DFT results

GaAl<sub>2</sub> (#15), neutral Al-on-Ga antisite, in the gallium-rich limit, using a cell of 36 atoms
functional: DFT (PBEsol)
formation energy: -0.08 eV

Ge<sub>2</sub>Si<sub>5</sub> (#1), neutral Si vacancy (site 8 of 10), in the germanium-rich limit, using a cell of 28 atoms
functional: PET-OMat-S (machine-learned potential)
formation energy: 3.19 eV

ScGaN2 (Pmmn), neutral N-on-Ga antisite, 32-atom cell, from the pure elements
functional: MACE-MPA-0 (machine-learned potential)
formation energy: 4.66 eV

ordered Ge<sub>0.5</sub>Si<sub>0.5</sub>O<sub>2</sub> (#4), neutral Ge vacancy, 24-atom host supercell, chemical potentials taken from the elemental phases
functional: DFT (r2SCAN)
remark: doubtful: it includes the strain energy of another functional's geometry
formation energy: 12.26 eV

C15 HfMo<sub>2</sub>, neutral C in an interstitial position, in the hafnium-rich limit, using a cell of 24 atoms
functional: DFT (PBE)
remark: doubtful: it includes the strain energy of another functional's geometry
formation energy: 1.61 eV

Zr<sub>2</sub>OsCu (#123), neutral Os vacancy, 32-atom host supercell, chemical potentials taken from the elemental phases
functional: DFT (PBE)
formation energy: 1.45 eV

Al4Sb3P (P-42m), neutral Al vacancy, under -1% of biaxial strain in the (001) plane, 32-atom cell, from the pure elements
functional: PET-OMat-S (machine-learned potential)
formation energy: 2.36 eV

ordered Mg<sub>0.5</sub>Zn<sub>0.5</sub>O (#8), neutral O vacancy (next to 1 Mg and 3 Zn), 32-atom supercell at +3% equibiaxial strain parallel to (11-20), pure elements as reservoirs
functional: DFT (LDA)
remark: doubtful: it includes the strain energy of another functional's geometry
formation energy: 5.17 eV

PbSi<sub>4</sub>C<sub>5</sub> (#82), neutral Si vacancy, 30-atom host supercell, chemical potentials taken from the elemental phases
functional: DFT (r2SCAN)
remark: doubtful: it includes the strain energy of another functional's geometry
formation energy: 7.88 eV

GeSi<sub>4</sub>C<sub>4</sub>Sn (#156), neutral Si vacancy (site 3 of 4), 30-atom host supercell, chemical potentials taken from the elemental phases
functional: PET-OMat-S (machine-learned potential)
formation energy: 4.56 eV

NiIn<sub>2</sub> (#225), neutral In vacancy, in the nickel-rich limit, using a cell of 24 atoms
functional: DFT (PBEsol)
formation energy: 1.83 eV

ordered Mo<sub>0.75</sub>W<sub>0.25</sub>S<sub>2</sub> (#44), neutral W-on-Mo antisite (site 1 of 2), 24-atom host supercell, chemical potentials taken from the elemental phases
functional: rVV10
formation energy: 0.22 eV

zinc silicon nitride (#156), neutral N vacancy (next to 1 Si), biaxial ε<sub>∥</sub> = -0.75%, (0001) plane in the ordered lattice's basis, cell size 36 atoms, μ<sub>i</sub> at pure-element values
functional: DFT (PBEsol)
formation energy: 1.66 eV

W<sub>2</sub>Mo<sub>2</sub>S<sub>5</sub>Se<sub>3</sub> (#156), neutral W vacancy (site 1 of 2), 36-atom host supercell, chemical potentials taken from the elemental phases
functional: PBE+D3(BJ)
formation energy: 6.21 eV

perovskite potassium trifluoromagnesate (#221), neutral Mg vacancy, 40-atom host supercell, chemical potentials taken from the elemental phases
functional: DFT (r2SCAN)
formation energy: 14.17 eV

Zn<sub>2</sub>GaAl<sub>3</sub>O<sub>8</sub> (#166), neutral Zn vacancy, 28-atom host supercell, chemical potentials taken from the elemental phases
functional: DFT (PBEsol)
formation energy: 6.50 eV